First-principles data

compound	space group	case	theory	result
SmTmO3	Pnma	-	GGA-PBE	density 8.51 g cm⁻³; formation energy ΔEcp relative to the most competing phases 51 meV atom⁻¹
Sr₂CoWO₆	C2/m	-	r2SCAN+U	density 6.83 g cm⁻³; formation energy ΔEcp relative to the most competing phases -38 meV atom⁻¹
FeBeB	P6̄2m	-	r²SCAN	density 5.50 g cm⁻³; atomization energy per atom 5.13 eV per atom; density of states at the Fermi energy 0.174 per eV per atom
Ti₂SnO₆	P2₁/c	-	r²SCAN	density 5.17 g cm⁻³; formation energy ΔEcp relative to the most competing phases 31 meV atom⁻¹; atomization energy per atom 6.11 eV per atom
HfMo₄Si₃	C2/m	-	GGA-PBE	density 8.88 g cm⁻³; formation energy ΔEcp relative to the most competing phases 41 meV atom⁻¹; atomization energy per atom 6.15 eV per atom; density of states at the Fermi energy 0.62 per eV per atom
Rh₂NbIn	Fm3̄m	-	r²SCAN	density 10.56 g cm⁻³; atomization energy per atom 5.37 eV per atom; density of states at the Fermi energy 0.92 per eV per atom
Cd₃MnSe₄	P4̄3m	-	r2SCAN+rVV10	density 5.35 g cm⁻³; formation energy ΔEcp relative to the most competing phases 12 meV atom⁻¹; atomization energy per atom 3.05 eV per atom
AuTeCl₇	P1̄	-	r2SCAN+D4	density 3.69 g cm⁻³; formation energy ΔEcp relative to the most competing phases 8 meV atom⁻¹
Lu₃Ni	Pnma	-	GGA-PBE	density 10.09 g cm⁻³; formation energy ΔEcp relative to the most competing phases -19 meV atom⁻¹; atomization energy per atom 4.58 eV per atom; density of states at the Fermi energy 1.13 per eV per atom
BaMgSiS₄	Ama2	-	r2SCAN+rVV10	density 2.96 g cm⁻³; formation energy ΔEcp relative to the most competing phases 24 meV atom⁻¹; atomization energy per atom 4.63 eV per atom
CrTc₃O₆	P1	-	r2SCAN+U	density 7.13 g cm⁻³; formation energy ΔEcp relative to the most competing phases 192 meV atom⁻¹; density of states at the Fermi energy 0.13 per eV per atom
Mn₂BeAl	Fm3̄m	-	r²SCAN	density 4.88 g cm⁻³; formation energy ΔEcp relative to the most competing phases 119 meV atom⁻¹; atomization energy per atom 3.60 eV per atom; density of states at the Fermi energy 0.46 per eV per atom
YSc₃O₆	C2/c	-	GGA-PBE	density 3.81 g cm⁻³; formation energy ΔEcp relative to the most competing phases 115 meV atom⁻¹; atomization energy per atom 6.97 eV per atom
ReOs₃B	P6₃mc	-	r²SCAN	density 20.12 g cm⁻³; formation energy ΔEcp relative to the most competing phases 71 meV atom⁻¹; atomization energy per atom 7.72 eV per atom; density of states at the Fermi energy 0.48 per eV per atom
scheelite-type CaZnF₄	-	-	GGA-PBE	density 3.76 g cm⁻³; formation energy ΔEcp relative to the most competing phases 2 meV atom⁻¹; atomization energy per atom 4.38 eV per atom
HfFe₄Al₈	I4/mmm	-	r²SCAN	density 5.64 g cm⁻³; formation energy ΔEcp relative to the most competing phases -38 meV atom⁻¹; atomization energy per atom 4.49 eV per atom; density of states at the Fermi energy 0.41 per eV per atom
NiCrO₃	R3̄	-	r2SCAN+rVV10	density 5.66 g cm⁻³; formation energy ΔEcp relative to the most competing phases 23 meV atom⁻¹; atomization energy per atom 5.25 eV per atom
CuAl2PN4	Pnma	-	r²SCAN	density 4.17 g cm⁻³; formation energy ΔEcp relative to the most competing phases 34 meV atom⁻¹; atomization energy per atom 5.17 eV per atom
KCaSb	Pnma	no spin	r²SCAN	density 3.08 g cm⁻³; atomization energy per atom 2.82 eV per atom
Cs₇PdP₂	Cmcm	-	r²SCAN	density 2.41 g cm⁻³; atomization energy per atom 1.85 eV per atom
NaCo₃Se₆	P3̄1m	-	r²SCAN	density 5.15 g cm⁻³; formation energy ΔEcp relative to the most competing phases 27 meV atom⁻¹; atomization energy per atom 3.50 eV per atom; density of states at the Fermi energy 0.48 per eV per atom
TaIrP	Pnma	-	r²SCAN	density 15.59 g cm⁻³; formation energy ΔEcp relative to the most competing phases 189 meV atom⁻¹; atomization energy per atom 6.86 eV per atom; density of states at the Fermi energy 0.69 per eV per atom
LiSr₂Mn₂Sb₄	P4mm	-	r²SCAN	density 5.44 g cm⁻³; atomization energy per atom 3.17 eV per atom; density of states at the Fermi energy 0.347 per eV per atom
KSbN₂	R3̄m	-	r²SCAN	density 5.44 g cm⁻³; formation energy ΔEcp relative to the most competing phases 397 meV atom⁻¹; atomization energy per atom 3.15 eV per atom